* CaF2Se4Sn2 in No. 166: DFT-r2SCAN crystallographic density Dx 4.99 g/cm^3, energy relative to competing phases 73 meV per atom, energy of cohesion 3.90 eV atom⁻¹
* BeH4Mg in No. 62: DFT-r2SCAN crystallographic density Dx 1.14 g/cm^3, energy relative to competing phases 13 meV per atom, energy of cohesion 2.64 eV atom⁻¹
* Ag2O4RuZn in No. 51: DFT-r2SCAN crystallographic density Dx 7.26 g/cm^3, energy relative to competing phases 9 meV per atom, energy of cohesion 4.02 eV atom⁻¹
* Ta2SbO7 in P21: r²SCAN+rVV10 crystallographic density Dx 8.12 g/cm^3, energy relative to competing phases 7 meV per atom, energy of cohesion 6.60 eV atom⁻¹